Calculations on a Sb$_{\mathrm{Br}}^{×}$ center in Sr$_{3}$SbBr$_{3}$ (Pm$\bar{3}$m, no. 221) (28-atom supercell) with r²SCAN+D3(BJ) (remark: doubtful: the moment doesn't fit the electron count, so bands are partly filled on this k-mesh) yield a net spin magnetization integrated over the cell of 1.854 μ_B and a highest spin magnetic moment among all atomic sites of 0.491 μ_B. With r²SCAN+rVV10, we obtain for a neutral Ge vacancy in Na2TiGeO5 (P4/nmm) (36-atom cell) a net spin magnetization integrated over the cell of 4 μ_B and a highest spin magnetic moment among all atomic sites of 0.887 μ_B. Calculations on a Sr$_{\mathrm{Cs}}$ center in CsRbTl$_{2}$I$_{4}$ (P2/m, no. 10) (1 of 4 replaced) with DFT (r2SCAN) (remark: doubtful: the moment doesn't fit the electron count, so bands are partly filled on this k-mesh) yield a net spin magnetization integrated over the cell of 0.834 μ_B and a highest spin magnetic moment among all atomic sites of 0.265 μ_B. With DFT (r2SCAN), we obtain for an As$_{\mathrm{O}}$ center (site 2 of 3) in Ca$_{3}$MgO$_{4}$ (Pmmm, no. 47) (1 of 16 replaced) a net spin magnetization integrated over the cell of 1 μ_B and a highest spin magnetic moment among all atomic sites of 0.468 μ_B. With PBEsol+D3(BJ), we obtain for an As$_{\mathrm{Se}}$ center in Bi$_{2}$S$_{2}$Se (Immm, no. 71) (x_As = 20%) a net spin magnetization integrated over the cell of 1 μ_B and a highest spin magnetic moment among all atomic sites of 0.289 μ_B. Calculations on a V$_{\mathrm{As}}^{×}$ center (site 3 of 3) in Al$_{4}$PAs$_{3}$ (Pm, no. 6) (32-atom supercell) with DFT (r2SCAN) yield a net spin magnetization integrated over the cell of 0.999 μ_B and a highest spin magnetic moment among all atomic sites of 0.075 μ_B. With vdW-DF, we obtain for an Ir$_{\mathrm{Mg}}$ center in wurtzite magnesium selenide (1 of 36 replaced) a net spin magnetization integrated over the cell of 3 μ_B and a highest spin magnetic moment among all atomic sites of 1.856 μ_B. With AK13, we obtain for a neutral S vacancy (site 3 of 3) in WMoS3Te (R3m) (24-atom cell) a net spin magnetization integrated over the cell of 0.000 μ_B and a highest spin magnetic moment among all atomic sites of 0.000 μ_B. With DFT-PBEsol, we obtain for a V$_{\mathrm{Ga}}^{×}$ center (site 1 of 4) in InGa$_{4}$NAs$_{4}$ (R3m, no. 160) (40-atom supercell) (remark: doubtful) a net spin magnetization integrated over the cell of 0.271 μ_B and a highest spin magnetic moment among all atomic sites of 0.031 μ_B. With r²SCAN+rVV10, we obtain for an Au$_{\mathrm{Si}}$ center in β-silicon nitride (1 of 18 replaced) a net spin magnetization integrated over the cell of 1 μ_B and a highest spin magnetic moment among all atomic sites of 0.242 μ_B. Calculations on a V$_{\mathrm{Al}}^{×}$ center in Y$_{2}$ScAlN$_{4}$ (I$\bar{4}$, no. 82) (40-atom supercell) with DFT (LDA) (remark: doubtful: the moment doesn't fit the electron count, so bands are partly filled on this k-mesh) yield a net spin magnetization integrated over the cell of 2.846 μ_B and a highest spin magnetic moment among all atomic sites of 0.270 μ_B. With DFT-PBEsol, we obtain for an In$_{\mathrm{Ti}}$ center in cadmium titanate (Pmc2$_{1}$, no. 26) (1 of 8 replaced) (remark: doubtful: the moment doesn't fit the electron count, so bands are partly filled on this k-mesh) a net spin magnetization integrated over the cell of 0.888 μ_B and a highest spin magnetic moment among all atomic sites of 0.078 μ_B. Calculations on a F$_{\mathrm{O}}$ center (site 2 of 2) in a sheet of scandium oxyiodide (1 of 8 replaced) with DFT-PBEsol (remark: doubtful: the moment doesn't fit the electron count, so bands are partly filled on this k-mesh) yield a net spin magnetization integrated over the cell of 0.555 μ_B and a highest spin magnetic moment among all atomic sites of 0.063 μ_B. Calculations on Hg substituting for Al (site 2 of 6) in YInAl6N8 (Pm) (1 in 12) with CAM-B3LYP yield a net spin magnetization integrated over the cell of 1 μ_B and a highest spin magnetic moment among all atomic sites of 0.396 μ_B. Calculations on V substituting for Te in Li2MnTeO6 (R3) (1 in 4) with HISS yield a net spin magnetization integrated over the cell of 11 μ_B and a highest spin magnetic moment among all atomic sites of 2.782 μ_B. Calculations on a F$_{\mathrm{i}}^{×}$ center in MgScAlO$_{4}$ (Imma, no. 74) (28-atom supercell) with vdW-DF-cx yield a net spin magnetization integrated over the cell of 1 μ_B and a highest spin magnetic moment among all atomic sites of 0.433 μ_B. Calculations on a Eu$_{\mathrm{i}}^{×}$ center in fergusonite-type europium orthotantalate (24-atom supercell) with hybrid DFT (HSE06) yield a net spin magnetization integrated over the cell of 33 μ_B and a highest spin magnetic moment among all atomic sites of 6.583 μ_B. Calculations on a V$_{\mathrm{In}}^{×}$ center (site 1 of 2) in In$_{2}$Al$_{2}$BAs$_{5}$ (R3m, no. 160) (40-atom supercell) with AM05 (remark: doubtful: the moment doesn't fit the electron count, so bands are partly filled on this k-mesh) yield a net spin magnetization integrated over the cell of 0.628 μ_B and a highest spin magnetic moment among all atomic sites of 0.109 μ_B. Calculations on a Zn$_{\mathrm{Al}}$ center (site 1 of 2) in MnAl$_{3}$ (I4/mmm, no. 139) (1 of 27 replaced) with DFT-PBEsol yield a net spin magnetization integrated over the cell of 15.21 μ_B and a highest spin magnetic moment among all atomic sites of 1.827 μ_B. With hybrid DFT (HSE06), we obtain for Bi substituting for S (next to 1 Sb) in a sheet of SbS2 (1 in 20) a net spin magnetization integrated over the cell of 1 μ_B and a highest spin magnetic moment among all atomic sites of 0.183 μ_B. With DFT (r2SCAN), we obtain for Li substituting for Zr in ZrGeO4 (I41/a) (1 in 8) a net spin magnetization integrated over the cell of 3 μ_B and a highest spin magnetic moment among all atomic sites of 0.357 μ_B. With r²SCAN+D3(BJ)-ATM, we obtain for a V$_{\mathrm{Sn}}^{×}$ center (site 2 of 2) in Ca$_{9}$Sn$_{3}$O$_{2}$ (P$\bar{3}$m1, no. 164) (28-atom supercell) a net spin magnetization integrated over the cell of 2 μ_B and a highest spin magnetic moment among all atomic sites of 0.071 μ_B. With DFT-PBEsol, we obtain for Sb substituting for S (site 2 of 2) in Cd4S3Te (P-4m2) (1 in 12) (remark: doubtful) a net spin magnetization integrated over the cell of 0.330 μ_B and a highest spin magnetic moment among all atomic sites of 0.099 μ_B. Calculations on a P$_{\mathrm{S}}$ center (site 2 of 3) in Cd$_{5}$S$_{3}$Te$_{2}$ (Cm, no. 8) (1 of 9 replaced) with DFT-PBEsol (remark: doubtful) yield a net spin magnetization integrated over the cell of 0.468 μ_B and a highest spin magnetic moment among all atomic sites of 0.083 μ_B.